| compound | space group | system | theory | remark | result |
|---|---|---|---|---|---|
| GdTe₃ | - | Se-on-Te substitution (Se_Te) (6-fold site) in a sheet, substituted fraction x = 1/24 | HSE | doubtful | spin polarization around the Fermi energy 2.71 % |
| AlAs₂Ga₂N(010) | Cm | slab thickness = 3.7 Å | HSE | - | E_vac − E_VBM 6.08 eV |
| Ca₂Ge₃Pd₆(10-10) | P-62m | slab thickness = 12.6 Å | PET-OMAD-S (machine-learned potential) | - | surface energy per unit area 1.03 J m-2 |
| BaIn₃Sr₂(110) | P4/mmm | slab thickness = 8.6 Å | r2SCAN+SOC | - | computed electronic band gap 0.00 eV |
| Bi₂MgO₆ | P4₂/mnm | Sc-on-Bi substitution (Sc_Bi), substituted fraction x = 1/8 | r2SCANh | doubtful: the run may have ended in a false, metastable or unconverged electronic or spin state | computed E_gap (HOMO-LUMO) 0.000 eV |
| ordered CdSe₀.₅Te₀.₅ | P3m1 | neutral Cd monovacancy (V_Cd) (next to 1 Se and 3 Te), 36-atom cell, μi = μi(pure element) | r2SCAN+D3(BJ)-ATM+SOC | doubtful: it includes the strain energy of another functional's geometry | formation energy 2.73 eV |
| In₂N₄NbTa | P-6m2 | neutral interstitial C (Cᵢ), 32-atom cell, μi = μi(pure element) | r²SCAN | - | formation energy 4.00 eV |
| Ge₂Ni₂TiZr | R3m | La-on-Zr substitution (La_Zr), substituted fraction x = 1/4 | r²SCAN | - | lattice parameter a 4.088 Å; lattice constant c 20.35 Å; avg. dopant–NN distance (4 neighbors) 2.644 Å; per-atom volume change ΔV/V0 3.683 % |